Computed values

Formula  Space group  Case  Functional  Migration barrier for Cl by vacancies, by a learned potential [eV]  Migration barrier for Cl by vacancies in all three directions, by a learned potential [eV]
cubic perovskite CsCaCl3  Pm-3m  ion: Cl, by: vacancy  the learned potential PET-MAD (on structures that it relaxed and DFT didn't)  0.43  0.43